First-principles data

Rh2Si (space group Pnma), off-stoichiometric, +0.2 at.% Si
functional: r2SCAN + transition-state theory with r2SCAN vibrations
remark: this method missed its lab check on diffusion in compounds; a lower path may exist
activation energy for net-transport (non-tracer) diffusion of whole formula units along the b axis at 300 °C: 1.27 eV
lg(D_∥b/(cm²/s)) for net, non-tracer transport of complete formula units, T = 100 °C: -23.3
lg(D_∥b/(cm²/s)) for net, non-tracer transport of complete formula units, T = 300 °C: -17.2
lg(D_∥b/(cm²/s)) for net, non-tracer transport of complete formula units, T = 400 °C: -15.5
D_0 for net transport of whole formula units (not tracer), ∥ b: 9e-07 cm²/s
diffusional activation volume, net transport of stoichiometric formula units rather than tracer, b direction: 0.80 atomic volumes

zirconium disilicide (space group Cmcm), stoichiometric compound
functional: r2SCAN + transition-state theory with r2SCAN vibrations
remark: this method missed its lab check on diffusion in compounds; a lower path may exist
E_a of the formula-unit net-transport diffusivity (not tracer) at 300 °C, ∥ c: 4.70 eV
log10 of the mass-transport (not tracer) diffusion coefficient of whole formula units in cm²/s at 100 °C along the c axis: -62.3
log10 of the mass-transport (not tracer) diffusion coefficient of whole formula units in cm²/s at 300 °C along the c axis: -40.1
log10 of the mass-transport (not tracer) diffusion coefficient of whole formula units in cm²/s at 400 °C along the c axis: -34.0
D_0 for net transport of whole formula units (not tracer), ∥ c: 10 cm²/s
diffusional activation volume, net transport of stoichiometric formula units rather than tracer, c direction: 1.47 atomic volumes

scandium monosilicide (space group Cmcm), off-stoichiometric, +0.2 at.% Sc
functional: PBEsol + transition-state theory with r2SCAN vibrations
remark: the same calculation in r2SCAN missed its lab check on diffusion in compounds; a lower path may exist
activation energy for net-transport (non-tracer) diffusion of whole formula units along the b axis at 300 °C: 4.62 eV
lg(D_∥b/(cm²/s)) for net, non-tracer transport of complete formula units, T = 100 °C: -63.0
lg(D_∥b/(cm²/s)) for net, non-tracer transport of complete formula units, T = 300 °C: -41.2
lg(D_∥b/(cm²/s)) for net, non-tracer transport of complete formula units, T = 400 °C: -35.2

CaSi (space group Cmcm), 0.2 at.% excess Ca
functional: RPBE + transition-state theory with r2SCAN vibrations
remark: the same calculation in r2SCAN missed its lab check on diffusion in compounds; a lower path may exist
activation energy for net-transport (non-tracer) diffusion of whole formula units along the b axis at 300 °C: 3.41 eV
lg(D_∥b/(cm²/s)) for net, non-tracer transport of complete formula units, T = 100 °C: -44.5
lg(D_∥b/(cm²/s)) for net, non-tracer transport of complete formula units, T = 300 °C: -29.1
lg(D_∥b/(cm²/s)) for net, non-tracer transport of complete formula units, T = 400 °C: -24.6

calcium disilicide (space group R-3m), off-stoichiometric, +0.2 at.% Ca
functional: r2SCAN + transition-state theory with r2SCAN vibrations
remark: this method missed its lab check on diffusion in compounds; a lower path may exist
E_a of the formula-unit net-transport diffusivity (not tracer) at 300 °C, ⊥ c: 2.64 eV
base-10 logarithm of the in-plane (basal) formula-unit diffusion coefficient for net, non-tracer transport, in cm²/s, at 100 °C: -39.2
base-10 logarithm of the in-plane (basal) formula-unit diffusion coefficient for net, non-tracer transport, in cm²/s, at 300 °C: -26.6
base-10 logarithm of the in-plane (basal) formula-unit diffusion coefficient for net, non-tracer transport, in cm²/s, at 400 °C: -23.0
frequency factor for net diffusion of entire formula units perpendicular to the c axis (not tracer diffusion): 0.0004 cm²/s
diffusional activation volume, net transport of stoichiometric formula units rather than tracer, in-plane (basal): -0.03 atomic volumes

AlZr (space group Cmcm), off-stoichiometric, +0.2 at.% Al
functional: PBEsol + transition-state theory with r2SCAN vibrations
remark: the same calculation in r2SCAN missed its lab check on diffusion in compounds; a lower path may exist
activation energy for net-transport (non-tracer) diffusion of whole formula units along the a axis at 300 °C: 3.78 eV
log10 of the mass-transport (not tracer) diffusion coefficient of whole formula units in cm²/s at 100 °C along the a axis: -53.3
log10 of the mass-transport (not tracer) diffusion coefficient of whole formula units in cm²/s at 300 °C along the a axis: -35.6
log10 of the mass-transport (not tracer) diffusion coefficient of whole formula units in cm²/s at 400 °C along the a axis: -30.6

TiAl2 (space group Cmmm), off-stoichiometric with 0.2 at% extra Ti, axes chosen so that a < b
functional: r2SCAN + transition-state theory with r2SCAN vibrations
remark: this method missed its lab check on diffusion in compounds; uses lower magnetic states in which it wasn't relaxed; a lower path may exist
activation energy for net-transport (non-tracer) diffusion of whole formula units along the a axis at 300 °C: 2.57 eV
log10 of the mass-transport (not tracer) diffusion coefficient of whole formula units in cm²/s at 100 °C along the a axis: -38.6
log10 of the mass-transport (not tracer) diffusion coefficient of whole formula units in cm²/s at 300 °C along the a axis: -26.5
log10 of the mass-transport (not tracer) diffusion coefficient of whole formula units in cm²/s at 400 °C along the a axis: -23.1
frequency factor D_0 for net diffusion of complete formula units along [100], not tracer diffusion: 0.0002 cm²/s
activation volume for net-transport (non-tracer) diffusion of whole formula units along the a axis: 0.85 atomic volumes

Al3Pd2 (space group P-3m1), stoichiometric compound
functional: r2SCAN + transition-state theory with r2SCAN vibrations
remark: this method missed its lab check on diffusion in compounds; a lower path may exist
E_a of the formula-unit net-transport diffusivity (not tracer) at 300 °C, ⊥ c: 2.81 eV
base-10 logarithm of the in-plane (basal) formula-unit diffusion coefficient for net, non-tracer transport, in cm²/s, at 100 °C: -37.1
base-10 logarithm of the in-plane (basal) formula-unit diffusion coefficient for net, non-tracer transport, in cm²/s, at 300 °C: -23.9
base-10 logarithm of the in-plane (basal) formula-unit diffusion coefficient for net, non-tracer transport, in cm²/s, at 400 °C: -20.2
frequency factor for net diffusion of entire formula units perpendicular to the c axis (not tracer diffusion): 6 cm²/s
diffusional activation volume, net transport of stoichiometric formula units rather than tracer, in-plane (basal): -0.18 atomic volumes

lutetium monosilicide (space group Cmcm), stoichiometric compound
functional: r2SCAN + transition-state theory with r2SCAN vibrations
remark: this method missed its lab check on diffusion in compounds; a lower path may exist
E_a of the formula-unit net-transport diffusivity (not tracer) at 300 °C, ∥ c: 4.40 eV
log10 of the mass-transport (not tracer) diffusion coefficient of whole formula units in cm²/s at 100 °C along the c axis: -59.7
log10 of the mass-transport (not tracer) diffusion coefficient of whole formula units in cm²/s at 300 °C along the c axis: -39.0
log10 of the mass-transport (not tracer) diffusion coefficient of whole formula units in cm²/s at 400 °C along the c axis: -33.3
D_0 for net transport of whole formula units (not tracer), ∥ c: 0.4 cm²/s
diffusional activation volume, net transport of stoichiometric formula units rather than tracer, c direction: 1.25 atomic volumes

NiSi (space group Pnma), stoichiometric crystal
functional: PBEsol + transition-state theory with r2SCAN vibrations
remark: the same calculation in r2SCAN missed its lab check on diffusion in compounds; a lower path may exist
E_a of the formula-unit net-transport diffusivity (not tracer) at 300 °C, ∥ c: 3.20 eV
log10 of the mass-transport (not tracer) diffusion coefficient of whole formula units in cm²/s at 100 °C along the c axis: -43.8
log10 of the mass-transport (not tracer) diffusion coefficient of whole formula units in cm²/s at 300 °C along the c axis: -28.7
log10 of the mass-transport (not tracer) diffusion coefficient of whole formula units in cm²/s at 400 °C along the c axis: -24.6

dihafnium silicide (space group I4/mcm), stoichiometric compound
functional: PBEsol + transition-state theory with r2SCAN vibrations
remark: the same calculation in r2SCAN missed its lab check on diffusion in compounds; a lower path may exist
E_a of the formula-unit net-transport diffusivity (not tracer) at 300 °C, ∥ c: 5.83 eV
log10 of the mass-transport (not tracer) diffusion coefficient of whole formula units in cm²/s at 100 °C along the c axis: -79.0
log10 of the mass-transport (not tracer) diffusion coefficient of whole formula units in cm²/s at 300 °C along the c axis: -51.5
log10 of the mass-transport (not tracer) diffusion coefficient of whole formula units in cm²/s at 400 °C along the c axis: -43.9

MoAl5 (space group R-3c), off-stoichiometric, +0.2 at.% Al
functional: r2SCAN + transition-state theory with r2SCAN vibrations
remark: this method missed its lab check on diffusion in compounds; uses lower magnetic states in which it wasn't relaxed; a lower path may exist
E_a of the formula-unit net-transport diffusivity (not tracer) at 300 °C, ∥ c: 4.85 eV
log10 of the mass-transport (not tracer) diffusion coefficient of whole formula units in cm²/s at 100 °C along the c axis: -66.9
log10 of the mass-transport (not tracer) diffusion coefficient of whole formula units in cm²/s at 300 °C along the c axis: -44.0
log10 of the mass-transport (not tracer) diffusion coefficient of whole formula units in cm²/s at 400 °C along the c axis: -37.7
D_0 for net transport of whole formula units (not tracer), ∥ c: 0.04 cm²/s
diffusional activation volume, net transport of stoichiometric formula units rather than tracer, c direction: 1.06 atomic volumes

titanium disilicide (space group Fddd), 0.2 at.% Ti-rich, lattice parameters ordered a < b < c
functional: PBEsol + transition-state theory with r2SCAN vibrations
remark: the same calculation in r2SCAN missed its lab check on diffusion in compounds; leaves out a mechanism that could be faster; a lower path may exist
activation energy for net-transport (non-tracer) diffusion of whole formula units along the b axis at 300 °C: 3.47 eV
lg(D_∥b/(cm²/s)) for net, non-tracer transport of complete formula units, T = 100 °C: -47.5
lg(D_∥b/(cm²/s)) for net, non-tracer transport of complete formula units, T = 300 °C: -31.2
lg(D_∥b/(cm²/s)) for net, non-tracer transport of complete formula units, T = 400 °C: -26.6

Ni2Si (space group Pnma), 0.2 at.% excess Si
functional: r2SCAN + transition-state theory with r2SCAN vibrations
remark: this method missed its lab check on diffusion in compounds; a lower path may exist
activation energy for net-transport (non-tracer) diffusion of whole formula units along the b axis at 300 °C: 1.02 eV
lg(D_∥b/(cm²/s)) for net, non-tracer transport of complete formula units, T = 100 °C: -22.1
lg(D_∥b/(cm²/s)) for net, non-tracer transport of complete formula units, T = 300 °C: -16.7
lg(D_∥b/(cm²/s)) for net, non-tracer transport of complete formula units, T = 400 °C: -15.4
D_0 for net transport of whole formula units (not tracer), ∥ b: 2e-08 cm²/s
diffusional activation volume, net transport of stoichiometric formula units rather than tracer, b direction: -0.82 atomic volumes

ruthenium monoaluminide (space group Pm-3m), stoichiometric compound
functional: r2SCAN + transition-state theory with r2SCAN vibrations
remark: this method missed its lab check on diffusion in compounds; uses lower magnetic states in which it wasn't relaxed; a lower path may exist
Arrhenius activation energy of the mass-transport diffusion coefficient of complete formula units (not a tracer coefficient) at 300 °C: 4.67 eV
base-10 logarithm of the diffusion coefficient for net transport of the compound as whole formula units, non-tracer, in cm²/s, at 100 °C: -63.1
base-10 logarithm of the diffusion coefficient for net transport of the compound as whole formula units, non-tracer, in cm²/s, at 300 °C: -41.1
base-10 logarithm of the diffusion coefficient for net transport of the compound as whole formula units, non-tracer, in cm²/s, at 400 °C: -35.0
frequency factor D_0 for net diffusion of complete formula units, not tracer diffusion: 0.9 cm²/s
activation volume ΔV* of the net-transport diffusion coefficient of complete formula units (not a tracer coefficient): 1.35 atomic volumes

Al2Sc (space group Fd-3m), 0.2 at.% excess Al
functional: RPBE + transition-state theory with r2SCAN vibrations
remark: the same calculation in r2SCAN missed its lab check on diffusion in compounds; a lower path may exist
Arrhenius activation energy of the mass-transport diffusion coefficient of complete formula units (not a tracer coefficient) at 300 °C: 2.33 eV
base-10 logarithm of the diffusion coefficient for net transport of the compound as whole formula units, non-tracer, in cm²/s, at 100 °C: -31.3
base-10 logarithm of the diffusion coefficient for net transport of the compound as whole formula units, non-tracer, in cm²/s, at 300 °C: -20.3
base-10 logarithm of the diffusion coefficient for net transport of the compound as whole formula units, non-tracer, in cm²/s, at 400 °C: -17.3